Ba2IrO6 in Fm-3m
functional: MACE-MPA-0 (machine-learned potential)
remark: without LO-TO splitting
top optical phonon: 688 cm⁻¹

trigonal Pb$_{5}$SnS$_{5}$Se in P3m1, +1.2% equibiaxial strain in (0001)
functional: DFT (PBEsol)
remark: without LO-TO splitting
top optical phonon: 228 cm⁻¹

CdGeP$_{2}$ chalcopyrite, +0.5% equibiaxial strain in (001)
functional: HSE06 hybrid DFT
remark: without LO-TO splitting
top optical phonon: 391 cm⁻¹

trigonal TaV$_{2}$SiC$_{4}$ in P3m1
functional: HSE06 hybrid DFT
remark: without LO-TO splitting
top optical phonon: 765 cm⁻¹